Compound  System  Functional  Remark  ¹⁷O quadrupole coupling constant (C_Q) [MHz]
low-density non-crystalline InGaZnO₄ (mass density 5.24 g/cm³)  O atom (bonded to 1 In and 2 Ga at 1.81 to 2.08 Å), defect-free, quenched sample 5  HSE06 on r2SCAN geometries  such values missed their lab check; a learned potential made the glass  6.03